Simulation summary

Calculations on a free-standing 2D crystal of Nb<sub>2</sub>Mo<sub>2</sub>S<sub>3</sub>Se<sub>5</sub> (Cm, monoclinic) (2 layers) with r2SCAN+D3(BJ) yield a cleavage energy E<sub>cl</sub> of 0.50 J/m2.

With DFT-HSE06, we obtain for the point defect F<sub>O</sub> (4-fold site) in ScHf<sub>2</sub>NbO<sub>8</sub> (C2, monoclinic) (1 in 16) a calculated max. energy gap near E<sub>F</sub> of 2.883 eV, a calculated energy gap between occupied and unoccupied states of 1.622 eV and a total spin moment per cell of 1 Bohr magnetons.

With HSE12, we obtain for the (100) surface of Hg4ZnS5 (I-4m2) (6.1 Å film) an electron affinity χ of 4.06 eV.

With DFT-HSE06, we obtain for ordered Sb<sub>2</sub>Se<sub>1.5</sub>Te<sub>1.5</sub> (Immm, orthorhombic) an average DOS within approximately ±0.2 eV of the Fermi level of 0.400 states/eV per atom.

Calculations on YIn2N3 (Immm) with DFT-PBEsol yield a bulk modulus K of 172 GPa.

With optPBE-vdW, we obtain for the point defect Sr<sub>Cs</sub> (5-fold site) in Cs<sub>3</sub>MnO<sub>3</sub> (P1, triclinic) (1 in 12) (remark: doubtful: it includes the strain energy of another functional's geometry) an energy of substitution of -0.68 eV.

With DFT-HSE06, we obtain for In<sub>2</sub>Al<sub>3</sub>P<sub>2</sub>As<sub>3</sub> (Cm, monoclinic) a calculated max. energy gap near E<sub>F</sub> of 2.019 eV and a calculated energy gap between occupied and unoccupied states of 2.019 eV.

With DFT-PBEsol, we obtain for PtPd<sub>3</sub>Te<sub>8</sub> (10-10) (P-3m1, trigonal) (3.5 Å film) a surface energy σ of 0.37 J/m2.